Calculated properties

r2SCAN molecular dynamics run on (100)-oriented Si0.5Ge0.5 (2×1 surface reconstruction, termination of 1 H/dimer atom), recoil ejection of GeH from the surface, kick 25° from the outward normal at a random open azimuth to the group GeH as a whole, which has 2 Ge-Ge and 1 Ge-Si bonds to the surface and whose Ge lies 1.45 Å below the highest atom, 1.22 nm² cell at 0 K, one trajectory after a recoil of 8.49 eV finished: spin magnetic moment within the atom-centered spheres of the GeH at 12.76 fs into the trajectory = 0.00 μ_B, spin magnetic moment within the atom-centered spheres of the GeH at 25.32 fs into the trajectory = 0.00 μ_B, spin magnetic moment within the atom-centered spheres of the GeH at 42.85 fs into the trajectory = 0.00 μ_B, spin magnetic moment within the atom-centered spheres of the GeH at 62.13 fs into the trajectory = 0.00 μ_B, spin magnetic moment within the atom-centered spheres of the GeH at 87.62 fs into the trajectory = 0.25 μ_B, spin magnetic moment within the atom-centered spheres of the GeH at 119.79 fs into the trajectory = 0.27 μ_B
r2SCAN molecular dynamics run on hydrogen-terminated germanium (110) surface with one H on each topmost atom, recoil ejection of GeH from the surface, 8.827 eV center-of-mass recoil of GeH along the outward normal, with its Ge atom 1.26 Å below the highest atom and 3 Ge-Ge bonds to the substrate, cell area 1.36 nm², T = 0 K, one trajectory finished: spin magnetic moment within the atom-centered spheres of the GeH at 123.99 fs into the trajectory = 0.41 μ_B, spin magnetic moment within the atom-centered spheres of the GeH at 164.19 fs into the trajectory = 0.33 μ_B